Computed values

perovskite BaSnO3
functional: PBE
lattice parameter along the a axis: 4.185 Å
density: 6.888 g/cm³
mean nearest-neighbour distance: 2.266 Å
smallest first-neighbour distance of tin: 2.092 Å
maximum first-shell Sn–neighbour separation r_max: 2.092 Å
experiment: a = 4.1 Å (perovskite), density = 7.23 g/cm³ (cubic, calculated from lattice constant)

Zn3SeTe2 in P63mc
functional: PBE0@PBE
computed direct band gap: 2.047 eV

monoclinic Ba2BiTaO6, biaxially strained by +0.5% in the (001) plane
functional: PET-OMAD-S (machine-learned potential)
strain energy: 0.425 meV/atom
⟨σ_∥⟩ (tension positive): 0.883 GPa

CdMg5Te6 (cadmium magnesium telluride) in C2, uniaxial strain ε = +1% along [010]
functional: LDA
volume: 26 Å³ per atom